Calculated properties

initially bare (100) surface of NbN after replacing 5.2 N per nm² with 3 F each, 0.78 nm² surface cell; r2SCAN+rVV10 (remark: a rebuilt layer, which a real surface needn't reach; the slab may be too thin); mean Bader charge before the modification (surface Nb bonded to 2 F of the added atoms) 1.81 e; mean Bader charge after the modification (surface Nb bonded to 2 F of the added atoms) 1.81 e; mean length of the intact back bonds to N before the modification (surface Nb bonded to 2 F of the added atoms) 2.192 Å; mean length of the intact back bonds to N after the modification (surface Nb bonded to 2 F of the added atoms) 2.145 Å
initially unpassivated tungsten (100) surface with fluorine adsorbed to an areal density of 1.3 atoms/nm², reaction F(g) → F(surface), 0.80 nm² surface cell; rev-vdW-DF2//r2SCAN+rVV10 (remark: r2SCAN+rVV10 missed its lab check; r2SCAN+rVV10's magnetism here may be an artefact); mean reaction energy (from zero up to this coverage) -5.61 eV
(110)-oriented aluminum with 8.9 × 10¹⁴ bromine atoms/cm² added to its bare surface, recoil ejection of Br from the surface, kick along the outward normal to the Br atom, which has 1 Br-Al bond to the surface and is outermost, 0.90 nm² cell at 0 K, one trajectory after a recoil of 2.707 eV, the departing fragment being the kicked atoms with any ligands that hung on them, less any that have broken away; r2SCAN molecular dynamics; greatest force pulling the departing fragment back 1.94 eV/Å; rise of the departing fragment at the greatest force 1.93 Å
amorphous In-Ga-Zn-O (In:Ga:Zn = 1:4:1), Ga atom (bonded to 4 O; 3.04 Å from the defect) at interstitial H (charge +1; as a hydroxyl; nearest metals Ga at 2.3 Å, In at 2.8 Å, Ga at 3.0 Å, Zn at 3.1 Å and Ga at 3.2 Å); r2SCAN (remark: such values missed their lab check; a learned potential made the glass; includes a lasting rearrangement of the glass); quadrupole coupling C_Q of ⁷¹Ga 13.1 MHz; field-gradient asymmetry η 0.15
Ru (P63/mmc), Cu-S pair (Cu on Ru's site and S on Ru's site), 96-site supercell, 2.86 Å apart, on lattice sites 2.71 Å apart, sharing 3 host neighbours; r2SCAN; shortest S-Ru distance 2.34 Å; displacement of S off the lattice site 0.49 Å
Si3H8* dissociation into SiH3SiH2SiH2* and H* on the Si-terminated (112) surface of tetragonal MoSi2 with 14.5 preadsorbed F atoms per nm², surface cell area 1.24 nm²; harmonic transition-state theory on optB88-vdW//rev-vdW-DF2 (remark: the same calculation in rev-vdW-DF2 missed its lab check on clean surfaces' barriers; the layer has a lower arrangement that the search missed; the barrier may be far too high, as the path may not begin at the reactant's lowest pose; the surface itself rearranges; counts from the reactant's rearranged layer; the top may be too high, as its layer is in a higher form than the reactant's; may include a further rebuilding of the surface); log10 of the reaction probability per collision from the gas (300 °C, if the layer doesn't block it) -14.0
amorphous In-Zn mixed oxide with a molar In-to-Zn ratio of 2:1, Zn atom (with a share of the trapped electrons; neighbours O at 1.98, 1.98 and 2.18 Å; nearest metal In at 2.58 Å; 1.77 Å from the defect) at an O vacancy (charge 0; the missing O was bonded to 3 In and 1 Zn; nearest metals Zn at 1.8 Å, In at 1.8 Å, In at 2.5 Å, In at 2.7 Å and Zn at 3.8 Å); r2SCAN (remark: not checked against measurements; a learned potential made the glass; with the core hole its sign may differ); initial-state Zn 1s binding-energy shift (relative to its element's mean in the defect-free film) 0.67 eV; initial-state Zn 1s binding-energy shift (relative to the same atom without the defect) 0.14 eV
gaseous InMe3(NHMe2), name: (dimethylamine)trimethylindium; G0W0@ωB97X-D3(BJ)//ωB97X-D3(BJ) (remark: not checked against measurements); binding energy of occupied level 8 (counted from the highest, with levels of like energy grouped) 16.6 eV; binding energy of occupied level 9 (counted from the highest, with levels of like energy grouped) 17.7 eV; binding energy of occupied level 10 (counted from the highest, with levels of like energy grouped) 20.8 eV; binding energy of occupied level 11 (counted from the highest, with levels of like energy grouped) 21.8 eV; binding energy of occupied level 12 (counted from the highest, with levels of like energy grouped) 22.6 eV; binding energy of occupied level 13 (counted from the highest, with levels of like energy grouped) 22.8 eV
amorphous In-Zn oxide (In:Zn = 1:2), H atom (of a hydroxyl; nearest O at 0.969 and 2.44 Å; its O has Zn at 2.05 Å (which has 4 O), Zn at 2.10 Å (5 O), In at 2.30 Å (6 O)) at interstitial H (charge +1; as a hydroxyl; nearest metals Zn at 2.4 Å, Zn at 2.5 Å, Zn at 2.6 Å, Zn at 2.7 Å and In at 2.7 Å); HSE06 on r2SCAN geometries (remark: such values missed their lab check, which had only other elements; a learned potential made the glass); quadrupole coupling C_Q of ²H 0.297 MHz; field-gradient asymmetry η 0.02
gas-phase protonolysis TS for BBr3 + CH3CH2OH → BBr2OCH2CH3 + HBr, on the singlet surface; ωB97X-D3(BJ); B-Br distance (breaking bond) 2.58 Å; B-Br Mayer bond order (breaking bond) 0.48; H-O distance (breaking bond) 1.17 Å; H-O Mayer bond order (breaking bond) 0.45; B-O distance (forming bond) 1.46 Å; B-O Mayer bond order (forming bond) 1.00
a single Ni adatom at a B step (with a triangular microfacet) of Pd(111); RPBE (remark: the same calculation in r2SCAN+rVV10 missed its lab check on metal adatoms; the slab's magnetism may be an artefact); adsorption energy at the step's foot, from the free atom (negative if bound) -3.575 eV
solid Tl(C12H28NP2S2) (C12H28NP2S2 has SMILES CC(C)P(=S)(N=P([S-])(C(C)C)C(C)C)C(C)C), molecular crystal, space group P-1, 2 formula units per primitive cell; rev-vdW-DF2 (remark: this method missed its lab check on differences between like compounds; this functional's sublimation energies depend on the pseudopotentials); static sublimation energy (no vibrations) 149.9 kJ/mol; sublimation enthalpy at 298 K 146.5 kJ/mol; energy to separate the crystal into unrelaxed molecules 167.1 kJ/mol; energy change of a free molecule on relaxing from its shape in the crystal -17.2 kJ/mol
o-phase Hf0.5Zr0.5O2 MIM stack (TiN(111) electrodes, O excess of 5.6 atoms nm⁻²), added O atom (bonded to 6 Ti at 2.22 to 2.25 Å; 3.5 Å into the electrode from the electrode's outer plane that the polarization points towards) at O on N's site (3.5 Å into the electrode from the electrode's outer plane that the polarization points towards) in a stack; LAK ΔSCF on r2SCAN geometries (remark: atoms' shifts narrowly missed their lab check; one small model of the interface; the oxide has a head-to-head domain wall; the shift's zero is unsure by a few tenths of an eV; includes this model's interface dipole); core-level O 1s binding-energy shift (relative to the mean line 3 to 5.5 Å from the metal in the orthorhombic Hf0.5Zr0.5O2 without the defect) -0.49 eV
Ni2AuSn4 (R-3m); RPBE + Boltzmann transport (remark: the same calculation in r2SCAN missed its lab check); phonon-limited resistivity at 373 K (along a) 13.9 μΩ cm; phonon-limited resistivity at 373 K (along c) 29.3 μΩ cm; phonon-limited resistivity at 373 K (averaged over directions) 16.8 μΩ cm
solid C24H54Ge3O3 (SMILES C[C](C)(C)[Ge]1([C](C)(C)C)[O][Ge]([C](C)(C)C)([C](C)(C)C)[O][Ge]([C](C)(C)C)([C](C)(C)C)[O]1), molecular crystal, R-3c symmetry, primitive-cell Z = 2, hypothetical structure with the Si analogue as template; PBE0-D4//rev-vdW-DF2 (remark: the same calculation in rev-vdW-DF2 missed its lab check on differences between like compounds); static sublimation energy (no vibrations) 122.7 kJ/mol; sublimation enthalpy at 298 K (estimated as the static energy minus 2RT) 117.8 kJ/mol; D4 dispersion part of the static sublimation energy 149.6 kJ/mol
gallium monoarsenide (F-43m), ordered B-for-Ga substitution (1 per 8 Ga sites), neutral Ga7BAs8 supercell, space group F-43m, uniaxial tension along [111], all other stress components relaxed; r2SCAN (remark: the structure may change to another form before the highest stress); transverse strain (perpendicular to the load and to [1-10], at 10% tensile strain) -1.2 %; transverse strain (perpendicular to the load and to [1-10], at 12.5% tensile strain) -1.4 %; transverse strain (perpendicular to the load and to [1-10], at 13.8% tensile strain) -1.4 %; transverse strain (perpendicular to the load and to [1-10], at 15% tensile strain) -1.5 %; transverse strain (perpendicular to the load and to [1-10], at 17.5% tensile strain) -1.5 %; transverse strain (perpendicular to the load and to [1-10], at 20% tensile strain) -1.5 %
the gas-phase dissociative electron attachment e⁻ + P(iPr)3 → P(iPr)2 + iPr⁻; PBE0-D3(BJ)//ωB97X-D3(BJ) (remark: not checked against measurements); thermochemical threshold energy at 0 K 3.02 eV
4H-SiC (P63mc), Ge on Si's site next to S on C's site, on the hexagonal site of C and the hexagonal site of Si, net spin 0 μB at charge +2 and 1 μB at charge +1; DD-r2SCAN (remark: the pair isn't bound at some charges; such values missed their lab check); relaxation energy (charge +2, from the geometry of charge +1) 0.74 eV; Huang Rhys factor (charge +2, from the geometry of charge +1) 13; effective phonon energy (charge +2, along the +2/+1 configuration coordinate) 54 meV; effective phonon energy (charge +1, along the +2/+1 configuration coordinate) 45 meV; emission width at 0 K (hole capture at charge +1) 0.52 eV
bare m-HfO2(001) surface, Cl atom (bonded to Ti, and to 2 Hf of the surface) of intact adsorbed TiCl4, θ = 0.95 nm⁻²; PBEsol ΔSCF on r2SCAN+rVV10 geometries (remark: not checked against measurements; the surface is metastable, as it has a lower form; at best metastable, as a reacted form is lower); core-level Cl 2p3/2 binding-energy shift (relative to Cl bonded to Ti in gaseous TiCl4) -1.12 eV
pristine (10-10)-oriented slab of wurtzite-phase ZnO, C atom (in C2H6Al; bonded to 3 H and Al) of the adsorbed product of the step AlMe3 → AlMe2* + Me*, θ = 0.75 nm⁻²; r2SCAN ΔSCF on r2SCAN+rVV10 geometries (remark: not checked against measurements; the product may have lower forms); core-level C 1s binding-energy shift (relative to C bonded to 3 H and Al in gaseous AlMe3) -0.80 eV; initial-state part of the C 1s shift (relative to C bonded to 3 H and Al in gaseous AlMe3) 0.36 eV; final-state (screening) part of the C 1s shift (relative to C bonded to 3 H and Al in gaseous AlMe3) -1.16 eV
amorphous In-Ga-Zn-O (In:Ga:Zn = 1:1:4), 11 O atoms (those within 4 Å of the defect) at an O vacancy (charge 0; the missing O was bonded to 1 In, 1 Ga and 2 Zn; nearest metals Ga at 1.6 Å, Zn at 1.7 Å, In at 2.1 Å, Zn at 2.6 Å and Ga at 3.3 Å); r2SCAN (remark: not checked against measurements; a learned potential made the glass); mean initial-state O 1s binding-energy shift (relative to the same atoms without the defect) 0.02 eV
diamond cubic Si (Fd-3m), Ge on Si's site next to Pt on Si's site, net spin 1 μB at charge +1 and 0 μB at charge 0; HSE06 + one-dimensional multiphonon theory (remark: the spin is unsure; the pair isn't bound at some charges; the carrier changes its orbital on the way; from an extrapolated curve; such values missed their lab check badly, and real capture can be far faster); direct multiphonon capture cross-section at 300 K (hole capture at charge 0) 1e-15 cm²; direct multiphonon capture cross-section at 150 K (hole capture at charge 0) 1.9e-16 cm²; direct multiphonon capture cross-section at 450 K (hole capture at charge 0) 2.1e-15 cm²; direct multiphonon capture coefficient at 300 K (hole capture at charge 0) 1.6e-08 cm³/s; activation energy of the capture cross-section near 300 K (hole capture at charge 0) 0.05 eV
a 2-atom Re cluster on Cu(100), lowest form found, unreacted with the surface; RPBE (remark: the same calculation in r2SCAN+rVV10 missed its lab check); binding energy per atom against isolated adatoms (positive if bound) 1.35 eV; energy to detach one atom as an isolated adatom 2.70 eV; energy per atom relative to the bulk metal 3.01 eV; binding energy per atom against free atoms (positive if bound) 4.03 eV
Al-Ta co-doped m-Hf0.5Zr0.5O2 (P21/c), 6.25 cat% Al and 6.25 cat% Ta, coherent with the (001) plane of the polar phase at -2% biaxial strain, in its own most stable orientation, one SQS supercell (Hf14Zr14Al2Ta2O64); HSE06 on r2SCAN+rVV10 geometries (remark: not checked against measurements); energy relative to the polar Pca21 film -55.3 meV per formula unit